At the harmonic transition-state theory on r2SCAN+rVV10//rev-vdW-DF2 level, the reaction Al(C2H5)3* → Al(C2H5)2* + C2H5* on Al/Ir-terminated IrAl(110) precovered with 9.8 F per nm² (1.02 nm² cell) (remark: the same calculation in rev-vdW-DF2 missed its lab check on clean surfaces' barriers; the surface itself rearranges; an adsorbed state may be short-lived; it may split as it lands; the layer has a lower arrangement that the search missed; the saddle has no imaginary mode on a rigid slab; the search may have missed a lower arrangement of the layer; may include a further rebuilding of the surface; may be too fast, as any rise to the separated fragments isn't counted) shows a 200 °C forward rate constant, log10(k/s⁻¹) of 12.4, a 300 °C forward rate constant, log10(k/s⁻¹) of 12.4 and a 400 °C forward rate constant, log10(k/s⁻¹) of 12.5.

At the HSE06//r2SCAN+rVV10 level, the removal of one surface atom as SiF2(g) on F-exchanged Si(100)-(2×1):Br (one Br per dimer atom) with 5.1 Br per nm² converted to F (A = 1.18 nm² per surface cell) (remark: not checked against measurements; an upper bound) shows a removal energy at the easiest site found, with any ligands taken from the surface of 4.70 eV.

According to DD-PBE0 on HSE06 geometries, a defect pair of a chlorine atom occupying an oxygen lattice site and an iron atom occupying a gallium lattice site in monoclinic gallium oxide (charge +1, spin 5/2, on the O site with 3 Ga at a mean 1.91 Å and the Ga site with 6 O at a mean 2.00 Å, about C1 symmetry, nucleus: Fe with 5 O at 1.93 to 2.13 Å and 1 Cl at 2.40 Å, part of the defect and with the most spin) (remark: transition-metal guests' couplings missed their lab check; the orbital term is left out, and may be large) has a ⁵⁷Fe isotropic HFC constant of -20.7 MHz and an anisotropic ⁵⁷Fe hyperfine coupling constant b (A∥ = a + 2b) of -0.07 MHz.

According to B3LYP-D4/C-PCM, the first transition state (TS1) for OH⁻ attack on GeH2(SiH3)-SiH3 (a cluster representing SiGe) leading to Ge–Si bond rupture in water (1 further explicit water, etchant at 1 mol/L, direct path with no adduct; at this point: Ge-O forms and Ge-Si breaks) has a Ge-Si bond distance (bond to the leaving group) of 2.905 Å, an unsigned wavenumber of the imaginary mode of 81 1/cm, a length of the partially formed Ge-O bond of 1.968 Å and an angle between the incoming and leaving groups at the reaction center of 174 degrees.

According to r2SCAN ΔSCF on r2SCAN+rVV10 geometries, a Cl atom (in Cl3Si; bonded to Si; one of 3 alike) of reacted SiCl4 (split into Cl3Si (on Ge) and Cl (on Si)) on bare Si0.5Ge0.5(100) slab with surface dimers buckled in a p(2 × 2) pattern (areal coverage of 0.82 per square nanometer) (remark: its lab check passed, but had no case like this; one random arrangement of the alloy; other products may be lower) has a Cl 2p3/2 core-level binding energy (CLBE, from the surface's pre-adsorption vacuum level, aligned to one measured peak) of 204.74 eV.

According to r2SCAN, a Ga atom (with a share of the trapped electrons; neighbours O at 1.88, 1.89 and 1.92 Å; nearest metal Ga at 2.60 Å; 1.68 Å from the defect) at an O vacancy with one H 3.7 Å away (charge -1; as H on metal; the missing O was bonded to 1 In, 1 Ga and 2 Zn; the metals nearest to the vacant site are Ga at 1.2 Å, Ga at 1.7 Å, Ga at 2.8 Å, Zn at 3.0 Å and In at 3.3 Å) in amorphous InGaZnO4 (cooled at 3 K/ps) (remark: a learned potential made the glass; it may ionize in a larger cell; metals trap two of the electrons, and in HSE06 such forms are almost never as stable as charge +1) has an excess s-electron population in the atomic sphere over that of the same atom in the absence of the defect of 0.11.

At the r2SCAN+rVV10 level, the reaction GaCl3(g) + NH2* → NH(GaCl2)* + HCl(g) (exchange with a surface group; the two bonds swap partners) at a surface In atom on otherwise clean InN(10-10) surface (neighbouring N atom carrying H, lateral cell area 1.61 nm²) (remark: the surface rearranged as it relaxed) shows a zero-point energy correction to the adsorption energy before reaction of 0.03 eV and a zero-point vibrational energy (ZPVE) correction to the reaction energy between separated reactants and separated products of -0.14 eV.

At the rev-vdW-DF2 level, the reaction Co(iPr-amd)2* → Co(iPr-amd)* + iPr-amd* on Si-terminated CoSi2(111) (iPr-amd: N,N'-diisopropylacetamidinate) (remark: this method missed its lab check) shows a forward activation barrier from the adsorbed reactant of 0.41 eV and a transition-state energy referenced to the vapour-phase reactant of -2.23 eV.